compound; space group; case; functional; remark; result
cubic GaAs; -; substitutional O impurity at the As site adjacent to a substitutional S impurity at the As site (O_{As}–S_{As}), charge +1, spin 1/2, about Cs symmetry, nucleus: S with 4 Ga at 2.44 to 2.50 Å, part of the defect, 2.5 Å from the atom with the most spin; HSE06; this charge is never the stable one; "quadrupole coupling eQVzz/h of ³³S 2.74 MHz; field-gradient asymmetry η 0.43; net spin on the atom (in its Voronoi cell) 0.062 electrons; net s spin on the atom (in its PAW sphere) 0.005 electrons; net p spin on the atom (in its PAW sphere) 0.029 electrons; net d spin on the atom (in its PAW sphere) 0.003 electrons"
wurtzite AlN; P63mc; substitutional S impurity at the N site adjacent to a substitutional Zr impurity at the Al site (S_{N}–Zr_{Al}), charge 0, spin 1, about C3v symmetry, nucleus: S with 3 Al at 2.19 Å and 1 Zr at 2.43 Å, part of the defect, 2.43 Å from the atom with the most spin; PBEsol on HSE06 geometries; -; "quadrupole coupling eQVzz/h of ³³S 3.14 MHz; net spin on the atom (in its Voronoi cell) 0.145 electrons"
monoclinic HfO2; -; substitutional Nb impurity at the Hf site adjacent to a substitutional S impurity at the O site (Nb_{Hf}–S_{O}), charge 0, spin 1/2, on the O site with 3 Hf at a mean 2.08 Å, about C1 symmetry, nucleus: S with 1 Nb at 2.31 Å and 2 Hf at 2.38 to 2.53 Å, part of the defect, 2.31 Å from the atom with the most spin; PBEsol on HSE06 geometries; the sign means little, as η is near 1; quadrupole coupling eQVzz/h of ³³S -7.64 MHz
4H-SiC; P63mc; S on C's site next to a vacancy of Si, 4H polytype, charge -1, spin 1/2, on the hexagonal site of C and the quasi-cubic site of Si, about C1 symmetry, nucleus: S with 3 Si at 2.16 to 2.18 Å, part of the defect, 3.02 Å from the atom with the most spin; r2SCAN on HSE06 geometries; -; "quadrupole coupling eQVzz/h of ³³S 11.8 MHz; net spin on the atom (in its Voronoi cell) 0.021 electrons"
C; Fd-3m; O on C's site next to S on C's site, charge +1, spin 1/2, about Cs symmetry, nucleus: S with 3 C at 1.68 to 1.72 Å, part of the defect, 2.71 Å from the atom with the most spin; r2SCAN on HSE06 geometries; -; "quadrupole coupling eQVzz/h of ³³S 42.3 MHz; net spin on the atom (in its Voronoi cell) 0.020 electrons"